P at the Σ7 (321) symmetric tilt boundary with a [-111] tilt axis in bcc molybdenum, sitting substitutionally on Mo positions, solute excess counted as 1.08 solute atoms per nm² | r²SCAN | shortest P-Mo contact: 2.43 Å | Bader charge on the phosphorus solute: -1.12 e | expansion normal to the boundary relative to the clean boundary: -0.09 Å